Calculated properties

* Cs2TlScF6 [Fm-3m]: r2SCAN shifted to the HSE06 gap+SOC zero-frequency electronic refractive index 1.61, high-frequency relative permittivity 2.60, optical constant n at 589 nm 1.63, Abbe value 44, direct absorption onset at α = 1 μm⁻¹ 6.02 eV, calculated absorption onset relative to the band gap 0.11 eV
* triclinic C11H11N3O2S [P-1]: r2SCAN+rVV10 shifted to the HSE06 gap zero-frequency electronic refractive index 1.76, high-frequency relative permittivity 3.11, optical constant n at 589 nm 1.81, birefringence Δn at long wavelengths 0.150, birefringence at 589 nm 0.163, Abbe value 25
* tetragonal KMnBr2F [P4/mmm]: r2SCAN+U+rVV10 shifted to the HSE06 gap zero-frequency electronic refractive index 1.76, high-frequency relative permittivity 3.11, optical constant n at 589 nm 1.80, birefringence Δn at long wavelengths 0.127, birefringence at 589 nm 0.141, Abbe value 34
* rhombohedral Cs2LiHg3F12 [R-3]: r2SCAN shifted to the HSE06 gap zero-frequency electronic refractive index 1.74, high-frequency relative permittivity 3.01, optical constant n at 589 nm 1.85, birefringence Δn at long wavelengths 0.129, birefringence at 589 nm 0.239, direct absorption onset at α = 1 μm⁻¹ 2.33 eV